| Formula | Symmetry | Theory | Result |
|---|---|---|---|
| KBiHf2O6 | I-42m | PBE | orientationally averaged effective hole mass (harmonic average) 1.496 m0 |
| PtAu3Sn4 | P2/m | PBEsol | average nearest-neighbor distance at the 8-coordinate Au site 2.833 Å |